Computed values

Q: What does vdW-DF2 give for Ag2Au4In (Cm)?
A: The enthalpy of formation is -0.07 eV/atom.

Task: estimate the GGA-PBEsol result for Ca3NF3 (P21/m).
Answer: enthalpy of formation -2.88 eV/atom

Q: What does r²SCAN+D3(BJ)-ATM give for Na2InGaSe4 (I-4)?
A: The enthalpy of formation is -1.00 eV/atom.

Task: estimate the GGA-PBEsol result for Ba2La2AsP (Imma).
Answer: enthalpy of formation -0.88 eV/atom

Q: What does HSE06 give for LiBaAlBi2 (I-4m2) (remark: doubtful: it includes the strain energy of another functional's geometry)?
A: The enthalpy of formation is -0.67 eV/atom.

Task: estimate the rev-vdW-DF2 result for TiSn3S6Se2 (C2/m).
Answer: enthalpy of formation -0.60 eV/atom

Task: estimate the HSE06 result for Mg2ZrRh4In (P4/mmm) (remark: doubtful: it includes the strain energy of another functional's geometry).
Answer: enthalpy of formation -0.92 eV/atom

Q: What does r²SCAN+SOC give for CuAuAg4 (C2/m)?
A: The enthalpy of formation is 0.02 eV/atom.

Task: estimate the SCAN+rVV10 result for HfTa2W3 (P-3m1).
Answer: enthalpy of formation 0.03 eV/atom

Q: What does LDA give for Al3P2As (Pmm2) (remark: doubtful: it includes the strain energy of another functional's geometry)?
A: The enthalpy of formation is -0.56 eV/atom.

Task: estimate the GGA-PBEsol result for ordered Al0.5In1.5SSe2 (P1).
Answer: enthalpy of formation -0.59 eV/atom

Task: estimate the SevenNet-l3i5+D3(BJ) (machine-learned potential) result for Ba2OsO6 (P-3m1).
Answer: enthalpy of formation -1.92 eV/atom

Q: What does r²SCAN give for ordered Ba0.5Sr0.5GaGe (P4mm)?
A: The enthalpy of formation is -0.43 eV/atom.

Q: What does SevenNet-l3i5 (machine-learned potential) give for Ag2AcLaSe4 (P2/m)?
A: The enthalpy of formation is -1.23 eV/atom.

Task: estimate the GGA-PBEsol result for TiNiAl (P63/mmc).
Answer: enthalpy of formation -0.52 eV/atom

Q: What does rVV10 give for V2FeNi9 (Immm) (remark: doubtful: it includes the strain energy of another functional's geometry)?
A: The enthalpy of formation is -0.15 eV/atom.